Computed values

GGA-PBEsol gives the band of the bend of OH bonded to Si (mixed with the Si-O stretch of OH bonded to Si; motion of the slab's own bonds; 4 modes per cell) at the reacting site before the step O-H* + MoOCl4 → O-MoOCl3* + HCl on α-cristobalite SiO2(101) with 4.9 single silanols per nm² (1.6 nm² cell) (remark: not checked against measurements; rough, from few k-points) an infrared band strength per cell, summed over the two in-plane axes of 410 km/mol.